Computed values

| Crystal | System | Functional | Remark | Stable charge state at the a-La2O3 VBM [e] | Equilibrium charge state at E_F = E_C in a-La2O3 [e] |
|---|---|---|---|---|---|
| near-interfacial V_O in an amorphous La2O3/SiO2 bilayer, both layers amorphous | mixed La/Si coordination (2 La, 1 Si), 0.1 Å inside a-SiO2 from interface 2 | TASK | one site in one model; shallow levels aren't counted; a nearby site is lower; a lower state of another sort isn't counted; includes a wider rearrangement of the stack | 2 | 0.00 |